Task: estimate the r2SCAN+rVV10 result for Cs2NaH in R-3m.
Answer: crystal density 2.48 g/cm³, signed distance to the hull of all other phases (positive above) 70 meV atom⁻¹, cohesive energy E_c 1.34 eV per atom and density of states at the Fermi level 0.44 per eV per atom

Task: estimate the r2SCAN result for SrAlO2F in P3.
Answer: crystal density 3.97 g/cm³ and cohesive energy E_c 5.85 eV per atom